Simulation summary

Task: estimate the transition-state theory on RPBE//r2SCAN+rVV10 result for the reaction H2O(g) → OH* + H* (dissociative adsorption) at the two atoms of one dimer (bare Si and bare Si) on otherwise Cl-terminated Si(001)-(2×1) (2.36 nm² cell) (remark: r2SCAN+rVV10 missed its lab check on barriers).
Answer: log10 of the reaction rate per free site (s⁻¹) from the gas phase at 1 Torr and 800 °C 3.5, log10 of the reaction rate per free site (s⁻¹) from the gas phase at 1 Torr and 1000 °C 3.4, log10 of the rate constant (s⁻¹) for reaction from the adsorbed state at 400 °C 10.7, log10 of the rate constant (s⁻¹) for reaction from the adsorbed state at 600 °C 11.2, log10 of the rate constant (s⁻¹) for reaction from the adsorbed state at 800 °C 11.5 and log10 of the rate constant (s⁻¹) for reaction from the adsorbed state at 1000 °C 11.8